Computed values

With HSE06+D3(BJ), we obtain for monoclinic Bi₃SbS₂Se₂Te₂ (space group Cm, no. 8) (remark: doubtful: it includes the strain energy of another functional's geometry) an energy of mixing from Sb2SSeTe and Bi2SSeTe in the C2/m structure of -3.999 meV/atom.